First-principles data

compound & space group & system & theory & remark & highest zone-center phonon frequency [cm⁻¹] \\
\hline
LiNbO2 & P63/mmc & -2% uniaxial strain along [11-20] & r2SCAN+D3(BJ)-ATM & without LO-TO splitting & 731 \\